{"compound": "ordered In0.75Al0.25N", "space_group": "Amm2, no. 38", "system": "neutral vacancy on the In sublattice (site 2 of 2), 32-atom cell", "method": "r2SCAN", "total magnetic moment per cell [μB]": 3, "maximum atom-resolved spin moment [μB]": 0.652}
{"compound": "SiGe3N4O2", "space_group": "P1", "system": "neutral N vacancy (site 4 of 4), 30-atom cell", "method": "r2SCAN", "total magnetic moment per cell [μB]": 1, "maximum atom-resolved spin moment [μB]": 0.247}
{"compound": "Ruddlesden-Popper Sr2TiO4", "space_group": "I4/mmm, no. 139", "system": "Gd atom occupying a Ti lattice site, 1 in 5", "method": "r2SCAN", "total magnetic moment per cell [μB]": 6, "maximum atom-resolved spin moment [μB]": 6.535}
{"compound": "double perovskite Sr2AlTaO6", "system": "Pt atom occupying an Al lattice site, 1 in 4", "method": "HSE06", "remark": "doubtful", "total magnetic moment per cell [μB]": 1, "maximum atom-resolved spin moment [μB]": 0.692}
{"compound": "škáchaite (CaCoC2O6)", "system": "P atom occupying an O lattice site, 1 in 24", "method": "r²SCAN+rVV10", "total magnetic moment per cell [μB]": 13, "maximum atom-resolved spin moment [μB]": 2.680}
{"compound": "strontium tantalum oxide (SrTa4O11)", "space_group": "P6322, no. 182", "system": "Pb atom occupying a Ta lattice site (site 2 of 2), 1 in 8", "method": "r2SCAN", "remark": "doubtful: the moment doesn't fit the electron count, so bands are partly filled on this k-mesh", "total magnetic moment per cell [μB]": 0.875, "maximum atom-resolved spin moment [μB]": 0.079}
{"compound": "ordered Hf0.5Zr0.5S2", "space_group": "C2/c, no. 15", "system": "neutral vacancy on the Zr sublattice, 36-atom cell", "method": "rVV10", "remark": "doubtful: the moment doesn't fit the electron count, so bands are partly filled on this k-mesh", "total magnetic moment per cell [μB]": 0.706, "maximum atom-resolved spin moment [μB]": 0.218}
{"compound": "potassium lithium thorium sulfide (K2Li2ThS4)", "space_group": "C2/m, no. 12", "system": "Ba atom occupying a K lattice site, 1 in 8", "method": "r2SCAN", "remark": "doubtful: the moment doesn't fit the electron count, so bands are partly filled on this k-mesh", "total magnetic moment per cell [μB]": 0.556, "maximum atom-resolved spin moment [μB]": 0.098}
{"compound": "Ruddlesden–Popper Sr3Ti2O7", "space_group": "I4/mmm", "system": "Cd substituting for Ti, 1 in 8", "method": "r2SCAN", "remark": "doubtful: the moment doesn't fit the electron count, so bands are partly filled on this k-mesh", "total magnetic moment per cell [μB]": 1.057, "maximum atom-resolved spin moment [μB]": 0.369}
{"compound": "Cs5CuO2Te", "space_group": "P4/mmm, no. 123", "system": "Cd atom occupying a Cu lattice site, 1 in 4", "method": "r²SCAN+D3(BJ)-ATM", "remark": "doubtful: the moment doesn't fit the electron count, so bands are partly filled on this k-mesh", "total magnetic moment per cell [μB]": 0.754, "maximum atom-resolved spin moment [μB]": 0.011}
{"compound": "magnesium iridium oxide (Mg3IrO6)", "space_group": "R-3, no. 148", "system": "Os atom occupying an Ir lattice site (site 2 of 2), 1 in 4", "method": "r2SCAN", "remark": "not the ground state; doubtful: two programs disagree under PBEsol", "total magnetic moment per cell [μB]": 9.014, "maximum atom-resolved spin moment [μB]": 1.327}
{"compound": "thallium iron chloride (Tl3FeCl5)", "space_group": "Fmmm, no. 69", "system": "Mn atom occupying a Tl lattice site (9-fold site), 1 in 12", "method": "PBEsol", "total magnetic moment per cell [μB]": 20, "maximum atom-resolved spin moment [μB]": 4.190}
{"compound": "AgInHfS4", "space_group": "Imma", "system": "neutral Ag-on-Hf antisite, 56-atom cell", "method": "r2SCAN", "total magnetic moment per cell [μB]": 1, "maximum atom-resolved spin moment [μB]": 0.188}
{"compound": "Ba2ScAsO6", "space_group": "Fm-3m", "system": "Sn substituting for As, 1 in 4", "method": "r²SCAN+rVV10", "remark": "doubtful", "total magnetic moment per cell [μB]": 0.327, "maximum atom-resolved spin moment [μB]": 0.030}
{"compound": "rubidium manganese bromide (Rb2MnBr4)", "space_group": "I4/mmm, no. 139", "system": "S atom occupying a Br lattice site (next to 1 Mn), 1 in 16", "method": "r2SCAN", "total magnetic moment per cell [μB]": 1, "maximum atom-resolved spin moment [μB]": 4.545}
{"compound": "tetragonal PtS", "system": "Mo atom occupying a Pt lattice site, 12.5% Mo", "method": "r2SCAN", "remark": "doubtful: the moment doesn't fit the electron count, so bands are partly filled on this k-mesh", "total magnetic moment per cell [μB]": 3.875, "maximum atom-resolved spin moment [μB]": 2.565}